DFT results

Formula	System	Method	Remark	Adsorbed-product state energy with respect to the isolated reactants (with annealing of the surface) [eV]
Mo (110), bare	reaction SiMe3(NMe2) → C5H14NSi* + H* (by C-H scission; SiMe3(NMe2) = (dimethylamino)trimethylsilane), 1.12 nm² supercell	optB88-vdW//r²SCAN+rVV10	not checked against measurements	-1.97